- MgZnO2 [P3m1], under biaxial strain of +3% in the (11-20) plane: PBEsol elastic strain energy 12.08 meV per atom, ⟨σ∥⟩ (tension positive) 5.708 GPa
- Cu2TlInSe4 [I-4], +2.4% axial strain along [001] at fixed cross-section: PET-OMAD-S (machine-learned potential) elastic strain energy 3.134 meV per atom, uniaxial tensile stress (negative in compression) 1.669 GPa
- Ge3Si [R3m], (0001) biaxial strain, ε∥ = -2.25%, ε⊥ = 0: LDA elastic strain energy 14.72 meV per atom, ⟨σ∥⟩ (tension positive) -5.207 GPa
- SiGe7 [Pmm2], +2.25% shear strain between [100] and [010]: RPBE elastic strain energy 1.203 meV per atom, τ_shear 0.744 GPa
- Hf2ZrTiN4Br4, atomically thin sheet, +0.75% in-plane biaxial strain: LDA elastic strain energy 1.267 meV per atom, mean in-plane stress (σxx + σyy)/2 (negative in compression) 1.381 N/m
- Mo4S7Se [Pm], (001) biaxial strain, ε∥ = -4.5%, ε⊥ = 0: PBE+D3(BJ) elastic strain energy 68.17 meV per atom, ⟨σ∥⟩ (tension positive) -14.97 GPa
- Ni2GeSi [Pmc21], (001) biaxial strain, ε∥ = +3%, ε⊥ = 0: PBE (remark: doubtful: it includes the strain energy of another functional's geometry) elastic strain energy -9.457 meV per atom
- Cs3CuF5 [P4/mbm], +3% axial strain along [110] at fixed cross-section: PET-OMat-S (machine-learned potential) elastic strain energy 2.039 meV per atom, uniaxial tensile stress (negative in compression) 0.869 GPa
- Ba3HfTi2O9 [Pmm2], under biaxial strain of -2.4% in the (100) plane: PBE elastic strain energy 14.75 meV per atom, ⟨σ∥⟩ (tension positive) -7.290 GPa
- Ga3AlP4 [P3m1], +2% uniaxial strain along [0001]: GFN1-xTB (tight binding) elastic strain energy 3.585 meV per atom, uniaxial tensile stress (negative in compression) 2.562 GPa
- Sr3MgPtO6 [R-3c], -2.4% axial strain along [1-100] at fixed cross-section: PET-OMat-S (machine-learned potential) elastic strain energy 4.841 meV per atom, uniaxial tensile stress (negative in compression) -4.781 GPa
- WMoS4 [P-6m2], under biaxial strain of +2.25% in the (0001) plane: PBE+D3(BJ) elastic strain energy 15.36 meV per atom, ⟨σ∥⟩ (tension positive) 6.065 GPa